Zn4S2SeTe (P3m1) was studied in GGA-PBEsol, where its min. optical phonon freq. at Γ (imag. as negative) equals 39.88 cm^-1. In2GaYN4 (No. 156) was studied in GGA-PBEsol, where its average electron effective mass equals 0.11 m_0.